Calculations on a S-for-N substitution (S_N) in pyrite-type GeN2 (1 out of 16) with DFT (r2SCAN) yield a lattice constant a of 4.807 Å, a mean distance from the doped site to its nearest neighbour of 1.634 Å and a change in volume per atom of 8.153 %. With DFT (r2SCAN), we obtain for a 2D sheet of In1 Sb1 Se1 Te2 (remark: doubtful) an electron affinity of 4.9 eV. Calculations on the (001) face of Ga1 Ge2 Ir1 (Cmcm, #63) (t_film = 11.7 Å) with OFR2 (remark: doubtful: it includes the strain energy of another functional's geometry) yield a surface energy of 0.9 J/m2. Calculations on a neutral Sb vacancy (V_Sb) in Al8 As4 P3 Sb1 (Pm, #6) (64-atom supercell) with DFT-LDA (remark: doubtful: the moment doesn't fit the electron count, so bands are partly filled on this k-mesh) yield a net spin moment of the cell of 0.508 μB and a largest spin moment on one atom of 0.026 μB.